Crystal  Case  Method  Remark  Result
a Zn vacancy near the interface of amorphous HfO2 on amorphous InGaZn4O7  2.2 Å into the amorphous InGaZn4O7 from interface 1  r2SCAN  one site in one model; a metastable level in HSE06; the glass itself may hold the carrier; the defect moves or rebonds away from this site; includes a wider rearrangement of the stack; the same calculation in HSE06 missed its lab check  thermodynamic transition level ε(+1/0) relative to the valence band maximum of amorphous InGaZn₄O₇ 0.82 eV
interstitial In near the interface of amorphous Al2O3 on amorphous InGaZn4O7  0.7 Å into the amorphous InGaZn4O7 from interface 2, bonded to 5 O at charge +3, bonded to 5 O at charge +1  HISS  one site in one model; a metastable level in HSE06; the glass itself may hold the carrier; includes a wider rearrangement of the stack; the defect moves or rebonds away from this site; the same calculation in HSE06 missed its lab check  thermodynamic transition level ε(+2/+1) relative to the valence band maximum of amorphous InGaZn₄O₇ 3.14 eV